DFT results

1. bare Si(001)-2×1, band of the P-H stretch of PH2 bonded to Si (2 modes per cell) at the reacting site after the step PH3(g) → PH2* + H* (at the two atoms of one dimer (bare Si and bare Ge)), 2.4 nm² cell: DFT-PBEsol (remark: the product may have lower forms) mean internuclear distance r of the bonds taking part in the stretch 1.441 Å
2. α-cristobalite SiO₂(101) surface with 4.9 single silanol groups per nm², band of the O-H stretch of OH bonded to Hf (the 2nd highest in wavenumber of 3 such; one mode per cell) at the reacting site before the step Hf-O-H* + SiH3(NiPr2) → Hf-O-SiH3* + HNiPr2 (earlier: HfCl4 binds at O-H and loses Cl as HCl, then H2O replaces the grafted group's Cl with OH, releasing HCl (three times)), 1.6 nm² cell: DFT-PBEsol mean internuclear distance r of the bonds taking part in the stretch 0.969 Å